formula  system  functional  result
product complex of the gas-phase oxygen transfer IrCl(CO)2 + N2O → IrOCl(CO)2 + N2  calculated as a singlet  ωB97X-D3(BJ)  N-O distance (bond that the reaction breaks) 3.70 Å; N-O Mayer bond order (bond that the reaction breaks) 0.00; Ir-O distance (bond that the reaction forms) 1.73 Å; Ir-O Mayer bond order (bond that the reaction forms) 1.85
pre-reaction adduct of Ru(CO)3 and N2O on the gas-phase oxygen-transfer pathway to RuO(CO)3 + N2  calculated as a singlet  ωB97X-D3(BJ)  N-O distance (bond that the reaction breaks) 1.17 Å; N-O Mayer bond order (bond that the reaction breaks) 1.88; Ru-O distance (bond that the reaction forms) 4.40 Å; Ru-O Mayer bond order (bond that the reaction forms) 0.00